At the r²SCAN level, RuPd<sub>4</sub> in #87 shows an average Bader volume per Ru atom of 14.6 Å^3 and an average Bader volume per Pd atom of 14.9 Å^3.
According to r²SCAN+rVV10, LiY2Te3 in Immm has an average Bader volume per Li atom of 4.2 Å^3, an average Bader volume per Y atom of 16.8 Å^3 and an average Bader volume per Te atom of 44.0 Å^3.
According to r²SCAN, BaSn<sub>2</sub> in #141 has an average Bader volume per Ba atom of 31.4 Å^3 and an average Bader volume per Sn atom of 39.0 Å^3.
According to r²SCAN, ScHfPTe in #160 has an average Bader volume per Sc atom of 12.1 Å^3, an average Bader volume per Hf atom of 14.3 Å^3, an average Bader volume per P atom of 25.5 Å^3 and an average Bader volume per Te atom of 33.4 Å^3.